First-principles data

crystal & symmetry & system & functional & bulk elastic modulus [GPa] \\
\hline
Gd4BiSbO4 & P4/mmm & 1 + 1 superlattice & r²SCAN & 74 \\
CaRhGeN & P4/nmm & - & PET-OMat-S (machine-learned potential) & 104 \\
rhombohedral ordered Mo$_{1.5}$W$_{1.5}$Si & R32 & 1:1 superlattice & GGA-PBEsol & 282 \\
CoInSn & P4/mbm & 1 + 1 superlattice & MACE-MPA-0 (machine-learned potential) & 89 \\
monoclinic CoPdSi$_2$ & P2$_1$ & - & PET-OMat-S (machine-learned potential) & 183 \\
rhombohedral HgAsP & R3m & - & MACE-MPA-0 (machine-learned potential) & 21 \\
tetragonal MnPtNi$_6$ & P4/mmm & 1:1 superlattice & DFT-LDA & 233 \\
tetragonal Mo$_4$IrRhCo$_2$ & P4/mmm & 1:1 superlattice & PET-OMat-S (machine-learned potential) & 255 \\
Pd2Si & Fm-3m & - & r²SCAN & 176 \\
LaCoGa2Bi & P4/mmm & - & GGA-PBEsol & 76 \\
cubic LiLuPdSi & F$\bar{4}$3m & - & GGA-PBEsol & 111 \\
tetragonal ordered Al$_{0.5}$Ga$_{0.5}$Te & P4/nmm & 2:2 superlattice & GGA-PBEsol & 57 \\
ZnSiSbAs & C2 & 3 + 3 superlattice & PET-OMat-S (machine-learned potential) & 55 \\
hexagonal Fr$_2$ZnCdAs$_2$ & P$\bar{6}$m2 & 1:1 superlattice & vdW-DF-cx & 29 \\
tetragonal AgCu$_2$InBi$_2$ & P$\bar{4}$m2 & - & PET-OMat-S (machine-learned potential) & 59 \\
tetragonal PdCu$_4$Au$_2$ & P$\bar{4}$m2 & - & PET-MAD-S 1.6 (machine-learned potential) & 128 \\
W4B3C3 & C2/m & 2 + 2 superlattice & PET-OMat-S (machine-learned potential) & 288 \\
trigonal CsAlBiH & P3m1 & - & DFT-LDA & 29 \\
tetragonal Pd$_2$AgAl & P4/mmm & - & SevenNet-l3i5 (machine-learned potential) & 148 \\
tetragonal SrNiRuSi$_2$ & I$\bar{4}$m2 & - & SevenNet-0 (machine-learned potential) & 83 \\
orthorhombic Ag$_2$CuNi & Cmmm & 1:1 superlattice & EAM (force field) & 113 \\
MgSiAsP & I212121 & 1 + 1 superlattice & GGA-PBEsol & 69 \\
orthorhombic HfZrW$_2$Si$_2$ & Fmm2 & - & PET-OMat-S (machine-learned potential) & 189 \\
Mg2Zn2Cd2S4TeSe & Cm & 1 + 1 superlattice & MACE-MPA-0 (machine-learned potential) & 48 \\